We ran PET-OMAD-S (machine-learned potential) on monoclinic CaLaCu4Ge4 (C2/m) and found that its frequency of the lowest Γ-point optical mode (negative values denote imaginary frequencies) is 42.00 cm⁻¹. When In3PAsSb (P3m1) is calculated with DFT-PBE, the frequency of the lowest Γ-point optical mode (negative values denote imaginary frequencies) is 33.78 cm⁻¹. When orthorhombic HfPtGe2 (Pmn21) is calculated with PET-MAD-S 1.6 (machine-learned potential), the frequency of the lowest Γ-point optical mode (negative values denote imaginary frequencies) is 51.65 cm⁻¹. When trigonal Al2NP (P3m1) is calculated with DFT (LDA), the frequency of the lowest Γ-point optical mode (negative values denote imaginary frequencies) is 149.1 cm⁻¹. When tetragonal TaW2Mo2 (I4/mmm) is calculated with EAM (force field), the frequency of the lowest Γ-point optical mode (negative values denote imaginary frequencies) is 106.6 cm⁻¹. When AgCuNiSn (F-43m) is calculated with PET-OMat-S (machine-learned potential), the frequency of the lowest Γ-point optical mode (negative values denote imaginary frequencies) is 124.1 cm⁻¹. We ran PET-OMat-S+D3(BJ) (machine-learned potential) on Sn2GeSSe5 (Cm) and found that its frequency of the lowest Γ-point optical mode (negative values denote imaginary frequencies) is 52.11 cm⁻¹. We ran MACE-MPA-0 (machine-learned potential) on Fe2CoNi (Pmma) and found that its frequency of the lowest Γ-point optical mode (negative values denote imaginary frequencies) is 114.5 cm⁻¹. When orthorhombic In3Al2As2Sb3 (Imm2) is calculated with DFT-PBE, the frequency of the lowest Γ-point optical mode (negative values denote imaginary frequencies) is 34.21 cm⁻¹. We ran Stillinger-Weber (force field) on orthorhombic Hg2Zn3SeTe4 (Imm2) and found that its frequency of the lowest Γ-point optical mode (negative values denote imaginary frequencies) is 35.91 cm⁻¹. When InGaSb2 (P3m1) is calculated with DFT-PBE, the frequency of the lowest Γ-point optical mode (negative values denote imaginary frequencies) is 33.22 cm⁻¹. We ran MACE-MPA-0 (machine-learned potential) on FePtGeSi (P21) and found that its frequency of the lowest Γ-point optical mode (negative values denote imaginary frequencies) is 66.18 cm⁻¹. We ran DFT-PBE on orthorhombic PtPdSi2 (Pmc21) and found that its frequency of the lowest Γ-point optical mode (negative values denote imaginary frequencies) is 46.83 cm⁻¹. We ran PET-OMat-S (machine-learned potential) on orthorhombic Fe2PtNi (Pmmm) and found that its frequency of the lowest Γ-point optical mode (negative values denote imaginary frequencies) is 111.0 cm⁻¹. We ran DFT (LDA) on orthorhombic Ge2PBr (Pmn21) and found that its frequency of the lowest Γ-point optical mode (negative values denote imaginary frequencies) is 38.53 cm⁻¹. When rhombohedral In2GaAl2As5 (R3m) is calculated with DFT-PBEsol, the frequency of the lowest Γ-point optical mode (negative values denote imaginary frequencies) is 33.39 cm⁻¹. When rhombohedral CdZn4Se3Te2 (R3m) is calculated with DFT-PBEsol, the frequency of the lowest Γ-point optical mode (negative values denote imaginary frequencies) is 25.54 cm⁻¹. When tetragonal RuNiAl3 (I4mm) is calculated with DFT-PBEsol, the frequency of the lowest Γ-point optical mode (negative values denote imaginary frequencies) is 155.7 cm⁻¹. We ran DFT-PBEsol on hexagonal NbMoB4 (P6/mmm) and found that its frequency of the lowest Γ-point optical mode (negative values denote imaginary frequencies) is 105.3 cm⁻¹. We ran PET-MAD-S 1.6 (machine-learned potential) on trigonal HfTi2N3 (P-3m1) and found that its frequency of the lowest Γ-point optical mode (negative values denote imaginary frequencies) is 130.7 cm⁻¹. We ran PET-MAD-S 1.6 (machine-learned potential) on In2PSb (R3m) and found that its frequency of the lowest Γ-point optical mode (negative values denote imaginary frequencies) is 44.50 cm⁻¹. When monoclinic RuCoSi2 (P21) is calculated with MACE-MPA-0 (machine-learned potential), the frequency of the lowest Γ-point optical mode (negative values denote imaginary frequencies) is 135.0 cm⁻¹. When monoclinic InTaS2Se2 (P21/c) is calculated with PET-OMAD-S (machine-learned potential), the frequency of the lowest Γ-point optical mode (negative values denote imaginary frequencies) is 41.29 cm⁻¹. We ran MACE-MPA-0 (machine-learned potential) on RuCoZnGe (F-43m) and found that its frequency of the lowest Γ-point optical mode (negative values denote imaginary frequencies) is 171.0 cm⁻¹. When monoclinic Hf2VC3 (C2/m) is calculated with PET-OMat-S (machine-learned potential), the frequency of the lowest Γ-point optical mode (negative values denote imaginary frequencies) is 104.4 cm⁻¹. We ran DFT-PBEsol on monoclinic Al5PAs4 (Cm) and found that its frequency of the lowest Γ-point optical mode (negative values denote imaginary frequencies) is 83.05 cm⁻¹. We ran DFT-PBEsol on orthorhombic TiVSi2 (Cmmm) and found that its frequency of the lowest Γ-point optical mode (negative values denote imaginary frequencies) is 83.80 cm⁻¹. We ran MACE-MPA-0 (machine-learned potential) on tetragonal CrFeAs (P4/nmm) and found that its frequency of the lowest Γ-point optical mode (negative values denote imaginary frequencies) is 110.2 cm⁻¹. We ran PET-OMAD-S (machine-learned potential) on beta-tin nitride and found that its frequency of the lowest Γ-point optical mode (negative values denote imaginary frequencies) is -267.4 cm⁻¹. When trigonal Ga2TeSe (P3m1) is calculated with PET-OMat-S+D3(BJ) (machine-learned potential), the frequency of the lowest Γ-point optical mode (negative values denote imaginary frequencies) is 19.74 cm⁻¹. When Ta2Mo3 (Fmmm) is calculated with EAM (force field), the frequency of the lowest Γ-point optical mode (negative values denote imaginary frequencies) is 63.80 cm⁻¹. When tetragonal Mg2PtAg (P4/mmm) is calculated with MACE-MPA-0 (machine-learned potential), the frequency of the lowest Γ-point optical mode (negative values denote imaginary frequencies) is 73.65 cm⁻¹.